Relaxed structures from a DFT study of the gas-phase oxidative addition PtCl2(CO) + Cl2 → PtCl4(CO)

They can include metastable forms and fragments. Learned potentials proposed many of the starting structures.

A free molecule (1 C, 4 Cl, 1 O and 1 Pt atoms, singlet), relaxed in ωB97X-D3(BJ):
7
pbc="F F F"
Pt 0.093 -0.349 -0.335
C 0.276 1.512 0.286
O 0.373 2.569 0.65
Cl -1.716 0.296 -1.579
Cl -0.026 -2.416 -1.169
Cl 2.103 -0.824 0.651
Cl -1.103 -0.788 1.495

The reactants' complex (1 C, 4 Cl, 1 O and 1 Pt atoms, singlet), relaxed in ωB97X-D3(BJ):
7
pbc="F F F"
Pt -0.2 -0.108 -0.039
C -1.923 0.194 0.535
O -2.983 0.377 0.884
Cl -0.762 -1.932 -1.317
Cl 0.541 1.676 1.174
Cl 1.942 -0.709 -0.927
Cl 3.385 0.503 -0.31
